{"compound": "nickel orthosilicate spinel", "system": "(111) surface", "method": "r2SCAN+U", "surface energy [J/m²]": 2.01}
{"compound": "Ni1 Sb6 Ti6", "space_group": "No. 157", "system": "NM calculation", "method": "r2SCAN meta-GGA", "crystallographic density D_x [g/cm³]": 6.63, "cohesive energy of the solid [eV atom⁻¹]": 4.25, "D(E_F) [per eV per atom]": 0.636}
{"compound": "La1 Ni1 Sn1", "space_group": "No. 62", "system": "(101) surface", "method": "r2SCAN meta-GGA", "remark": "on (101), with the saddle 0.27 eV below the gas", "r2SCAN activation energy for NH3 dissociation from the gas phase [eV]": 0.00}
{"compound": "F5 Na1 O1 Y2", "space_group": "No. 119", "system": "(101) surface", "method": "r2SCAN meta-GGA", "surface energy [J/m²]": 0.78}